Computed values

- amorphous InGaO_x (In/Ga = 1/2), O atom (bonded to 3 Ga; 2.72 Å from the defect) at interstitial H (charge -1; as H on metal; nearest metals Ga at 1.5 Å, Ga at 2.5 Å, Ga at 3.0 Å, Ga at 3.1 Å and Ga at 3.3 Å): r2SCAN meta-GGA (remark: such values missed their lab check; a learned potential made the glass; usually not the lowest form at this charge) C_Q(¹⁷O) 5.69 MHz, asymmetry ηQ of the quadrupole coupling tensor 0.22
- clean Sc2O3(111) surface of the bixbyite phase, reaction Sc(CH3COO)3* + 3 H* (on O) → Sc vacancy holding 3 H + Sc(CH3COO)3(g) at a top Sc atom (originally bonded to 5 O), 1.67 nm² surface cell: HSE06-D3(BJ)//r2SCAN+rVV10 (remark: not checked against measurements; a state may be metastable) desorption energy of the etching product 5.83 eV
- α-cristobalite SiO2(101) with 4.9 single silanols per nm², band of the O-H stretch of hydrogen-bonded OH bonded to Si (one mode per cell) at the reacting site before the step O-Hf(OMe)3* → O-HfH(OMe)2* + H2C=O (earlier: Hf(OMe)4 monomer binds at O-H and loses OMe as MeOH), 1.6 nm² cell: DFT (PBEsol) (remark: not checked against measurements; rough, from few k-points) IR intensity per cell summed over both in-plane directions 1300 km/mol
- α-In2Se3-type monolayer of AlGaSSe2 with Se-Al-S-Ga-Se stacking from the bottom, relaxed from a polar start, tetrahedral metal below and octahedral metal above: DFT (PBEsol) (remark: not checked against measurements; another form is lower than the polar one) valence band edge referenced to the upper vacuum level -6.215 eV, energy of the conduction band bottom with the top-side vacuum level set to zero -4.922 eV
- TaB2 (space group P6/mmm, No. 191), substitutional Si impurity at the B site (Si_B): optB86b-vdW on r2SCAN geometries (remark: not checked against measurements) dissolution energy of Si with elemental bulk Si and B as reference states 3.61 eV
- wurtzite GaN (space group P63mc), Sc on Ga's site next to interstitial N, charge 0, spin 1/2, about C1 symmetry, nucleus: Ga with 4 N at 1.91 to 1.96 Å, 4.39 Å from the atom with the most spin: DD-PBE0 on HSE06 geometries (remark: the isotropic part lacks core polarization) ⁶⁹Ga isotropic hyperfine coupling 12.1 MHz, ⁶⁹Ga anisotropic hyperfine parameter b (A∥ = a + 2b) 1.51 MHz
- rutile GeO2, substitutional Rh impurity at the Ge site (Rh_Ge), net magnetization 1 μB (q = 0), 0 μB (q = -1): HISS (remark: such values missed their lab check) free-to-bound emission linewidth at 0 K (electron capture in charge state 0) 0.61 eV, full width at half maximum of the emission band at 0 K for hole capture at charge -1 0.60 eV
- tetragonal rutile SnO2, substitutional Tc impurity at the Sn site (Tc_Sn), charge 0, spin 3/2, about D2h symmetry, nucleus: Tc with 6 O at 2.02 to 2.03 Å, part of the defect and with the most spin: HSE06 hybrid DFT (remark: not checked against measurements) eQV_zz/h for the technetium-99 nucleus -14.4 MHz, asymmetry of the EFG tensor 0.18
- AuAl2 (space group Fm-3m, No. 225), substitutional Ca impurity at the Au site (Ca_Au): RPBE on r2SCAN geometries (remark: not checked against measurements) dissolution energy of Ca with elemental bulk Ca and Au as reference states 3.36 eV
- cubic In2O3 (Ia-3) doped with 1.9×10²¹ cm⁻³ B (6.25% of the In sites), ordered neutral dopant array, site with 6 oxygen neighbours, undoped r2SCAN cell, site symmetry 1: r2SCAN meta-GGA (remark: not checked against measurements; another form is close in energy, and other methods may prefer it) Δa/a per unit doping concentration -1.47 Å3, calculated lattice-strain component of ΔEg upon doping 0.048 eV
- three-step thermal ALD of CoSi2 with Co(CH2CHCH2)(CO)3, SiHCl3 and H2 pulses, in that order, on CoSi2(110) with mixed Co–Si termination, doses: 10 Pa for 2 s then 100 Pa for 10 s then 100 Pa for 10 s, with 5 s purges: a mean-field microkinetic model on RPBE//rev-vdW-DF2 (worse than guessing on published processes) (remark: this model missed its lab check; the model has no sink for the precursor's carbon, so any that stays limits growth; some by-products' volatility is assumed; etching; that may be false, as this functional puts deposition too far uphill; etching may be this functional's error) net growth per cycle (GPC) of Co at 400 °C -0.19 atoms/nm², net growth per cycle (GPC) of Si at 400 °C -0.38 atoms/nm²
- otherwise H-covered Si(110), band of the Si-H stretch of SiH bonded to Ge and two Si (one mode per cell) beside the reacting site before the step B2H6(g) → BH3* + BH3(g) (at two bonded surface atoms (bare Ge and bare Ge)), 1.3 nm² cell: r2SCAN+rVV10 (remark: not checked against measurements) IR intensity per cell with the field normal to the surface 10 km/mol
- fragmentation of surface-bound Al(CH3CH(CH2)CH3)3Cl into Al(CH3CH(CH2)CH3)2Cl and CH3CH(CH2)CH3 adsorbates on the aluminum-terminated (100) face of NiAl: RPBE//rev-vdW-DF2 (remark: this method puts whole depositions too far uphill) surface reaction energy ΔE, each adsorbate in its own cell -1.02 eV
- am-Ga2O3, Ga atom (neighbours O at 1.88, 1.89 and 1.90 Å; nearest metal Ga at 3.03 Å; 2.27 Å from the defect) with the most spin in its sphere at an O vacancy holding one H (charge 0; as H on metal; the missing O was bonded to 3 Ga; nearest metals Ga at 1.9 Å, Ga at 2.1 Å, Ga at 2.3 Å, Ga at 3.1 Å and Ga at 3.1 Å): LAK on r2SCAN geometries (remark: not checked against measurements; a learned potential made the glass; the isotropic part lacks core polarization; this form is never the stable one in HSE06) A_iso(⁶⁹Ga) 3916 MHz, smallest-magnitude ⁶⁹Ga A-tensor principal value 3846 MHz, ⁶⁹Ga hyperfine tensor eigenvalue of second-largest magnitude 3849 MHz, largest-magnitude principal component of the gallium-69 hyperfine interaction 4052 MHz
- a free-standing (10-10) film of 4 cation layers cut from hexagonal (P-3m1) La2O3, indexed on a 3.9 × 3.9 × 6.1 Å cell, 2×1 cell, with 2 H2O taken up on each face per 48 Å² cell: one-shot HSE06 on r2SCAN+rVV10 orbitals and geometries (remark: the same calculation in r2SCAN+rVV10 missed its lab check; the bare film is only metastable) binding energy per adsorbed H2O relative to the pristine film (negative for favorable binding) -2.074 eV
- SiH3SiH2SiH2* → SiH3SiH2* + SiH2* on the Ni/Si-terminated NiSi(010) surface (b < a < c): rev-vdW-DF2 (remark: this method missed its lab check; an adsorbate has partly split; the barrier may be far too high, as the path may not begin at the reactant's lowest pose) forward activation barrier from the adsorbed reactant 0.71 eV
- the reaction Ru(dmbd)(CO)3* → Ru(dmbd)(CO)2* + CO* on Ru(0001) precovered with 3.8 NH per nm², 1.59 nm² cell, dmbd: 2,3-dimethylbutadiene: RPBE//rev-vdW-DF2 (remark: a ligand is bound by another atom than usual) forward activation barrier from the adsorbed reactant 0.19 eV
- a-InGaZnO (In:Ga:Zn = 1:4:1), In atom (bonded to 6 O; 3.42 Å from the defect) at interstitial H (charge -1; as H on metal; nearest metals Ga at 1.6 Å, Ga at 1.6 Å, Ga at 2.5 Å, Ga at 3.1 Å and Ga at 3.3 Å): LAK on r2SCAN geometries (remark: such values missed their lab check, which had only other elements; a learned potential made the glass; usually not the lowest form at this charge; includes a lasting rearrangement of the glass) ¹¹⁵In NQCC (C_Q) 234 MHz
- thermal ALD of MoSi2 on Mo/Si-terminated tetragonal MoSi2(110) from Mo((CH3)3CN)2(N(CH3)2)2, then SiCl4, then H2, doses: 10 Pa for 2 s then 100 Pa for 10 s then 100 Pa for 10 s, with 5 s purges: a mean-field microkinetic model on optB88-vdW//rev-vdW-DF2 (worse than guessing on published processes) (remark: this model missed its lab check; growth from the precursor alone may be false; the model has no sink for the precursor's carbon, so any that stays limits growth; some by-products' volatility is assumed; saturation is unsure, as dense layers rebuild the surface; no growth of MoSi2, with solid Si3N4 favoured; that may be false, as this functional puts deposition too far uphill; not yet steady) net growth per cycle (GPC) of Mo at 300 °C 0.018 atoms/nm², net growth per cycle (GPC) of Si at 300 °C 0.032 atoms/nm²
- β-phase Si3N4 (10-10) surface functionalized with NH2 at 4.5 groups/nm² and NH at 4.5 groups/nm², etch step (*N)3Si(NH2) + HF(g) → (*N)2SiF(NH2) + *NH (HF breaking the Si-N back bond), 1.32 nm² surface cell: HSE06-D3(BJ)//r2SCAN+rVV10 with a ωB97M-V cluster correction (remark: not checked against measurements) E_ads = E(surface + reactant) − E(surface) − E(reactant) -0.85 eV, ΔE (separated reactants → product) -0.45 eV
- a-InGaZnO (In:Ga:Zn = 1:3:6), O atom (neighbours Ga at 1.84 Å (which has 4 O), Zn at 1.87 Å (4 O), Ga at 1.95 Å (3 O); 3.39 Å from the defect) at an O vacancy holding one H (charge -1; as H on metal; the missing O was bonded to 1 Ga and 3 Zn; nearest metals Zn at 1.9 Å, Zn at 2.0 Å, Ga at 2.1 Å, Zn at 2.7 Å and Ga at 2.8 Å): HSE06 on r2SCAN geometries (remark: such values missed their lab check; a learned potential made the glass; metals trap two of the electrons, and in HSE06 such forms are almost never as stable as charge +1) C_Q(¹⁷O) 4.99 MHz, asymmetry ηQ of the quadrupole coupling tensor 0.40
- TiO2(101) (anatase, clean surface), ordered monolayer of the phosphonic acid C7H9O3P (R-PO(OH)2 → RPO3H* + H*, R = benzyl, H* on a surface anion), coverage 2.58 molecules nm⁻², 1 per surface cell: rev-vdW-DF2 (remark: protons moved, so the layer isn't quite the equation's product) number of adsorbate–surface bonds averaged over the molecules 2 per molecule, mean bond length between adsorbate O and surface Ti 1.93 angstrom
- subsurface interstitial B under the Sc-terminated ScSi(010) surface, axes c < a < b, 1.7 B atoms/nm², most stable site 2.15 to 4.3 Å deep: BEEF-vdW on rescaled rev-vdW-DF2 geometries (remark: the same calculation in rev-vdW-DF2 missed its lab check on pure metals) energy of absorption per B atom from BH3 gas with release of 3/2 H2 gas (negative if exothermic) 0.50 eV, energy relative to the adsorbed state B* -0.26 eV
- monoclinic ZrO2 (space group P21/c), Tc on Zr's site, charge 0, spin 3/2, about C1 symmetry, nucleus: O with 1 Tc at 1.94 Å and 2 Zr at 2.07 to 2.18 Å, 1.94 Å from the atom with the most spin: HSE06 hybrid DFT Np↑ − Np↓ in the atom's PAW sphere 0.062 electrons